c-In₂O₃, zirconium at the indium position complexed with carbon at the oxygen position (Zr_{In}–C_{O}) | PBE0 (remark: at or just beyond a band edge in HSE06) | (−/0) CTL above the VBM: 3.20 eV | (−/0) CTL below the CBM: 0.10 eV
zircon-type LuVO₄, vanadium self-interstitial | r²SCAN with HSE06 band edges | zero-phonon line for electron capture in charge state +3: 2.38 eV | relaxation energy for electron capture in charge state +3: 0.64 eV | mean phonon energy ħω for electron capture at q = +3: 71 meV | S (Huang–Rhys, lower bound) for e⁻ capture at q = +3: 9.0 | classical energy barrier to non-radiative electron capture by the defect in charge state +3: 1.17 eV | luminescence band maximum for radiative capture of an electron by the defect with charge +3: 1.74 eV
CaZnSi₂O₆ clinopyroxene, silicon-on-zinc antisite (Si_{Zn}) | r²SCAN with HSE06 band edges (remark: further charges may be stable) | 300 K emission peak width (FWHM) for capture of a VBM hole by the 0 charge state: 0.88 eV
ScIn(BO3)2 (space group R-3), In on Sc's site, in the growth that favours it most | r²SCAN with HSE06 band edges (remark: further charges may be stable) | defect formation enthalpy with the Fermi energy at midgap: 0.07 eV
ordered W₀.₅Mo₀.₅S₂ (space group Cmm2), hydrogen in an interstitial position (Hᵢ) | r²SCAN+rVV10 with HSE06 band edges | number of unpaired electrons in the +1 charge state: 0.00 | number of unpaired electrons in the 0 charge state: 1 | number of unpaired electrons in the -1 charge state: 0.00
YMgZn (Zn fraction 0.5) (space group Pm3̄m), random alloy | DFT (r2SCAN) | average volume per atom: 25.0 A^3/atom
Hf3SiO8 (space group I-42m), O vacancy, site 8i at 0.2 0.2 0.42 | r²SCAN with HSE06 band edges | number of unpaired electrons in the +2 charge state: 0.00 | number of unpaired electrons in the 0 charge state: 0.00 | number of unpaired electrons in the -1 charge state: 1 | number of unpaired electrons in the -2 charge state: 0.00
Rb₃Ac₂BiS₆ (space group C2/m), lead at the bismuth position (Pb_{Bi}), under the most favorable growth conditions for the defect | r²SCAN+rVV10 with HSE06 band edges | ΔEf(q = +1) with the Fermi energy at the VBM: 0.00 eV | ΔEf(q = 0) with the Fermi energy at the VBM: 0.55 eV | ΔEf(q = -1) with the Fermi energy at the VBM: 1.48 eV
(011̄)-oriented AgPtF₆ surface (space group P1̄), F-terminated, with F and 2 F beneath, from the bulk band edges | DFT (r2SCAN) | E_vac − E_VBM: 8.35 eV
Cs₃(HSeO₄)(SeO₄) (space group P2₁/m), (100) slab, terminated by 2 Cs, with 2 O beneath, from the bulk band edges | hybrid DFT (HSE06) | electron affinity χ: 0.98 eV
Ti2Co2In (space group Cmmm), neutral In vacancy, In-rich | DFT (r2SCAN) | formation energy E_f: 2.24 eV
NaCa2Si3O8(OH) (space group P-1), O vacancy, site 2i at 0.04 0.99 0.19, in the growth that favours it most | r²SCAN with HSE06 band edges (remark: further charges may be stable) | defect formation enthalpy with the Fermi energy at midgap: 1.95 eV